First-principles data

We ran PBEsol on a slab model of the (110) surface of Ca (thickness ~10 Å, Sr replacing the outermost Ca atoms) and found that its density of states within about 0.2 eV of the Fermi level is 1.440 states/eV per atom.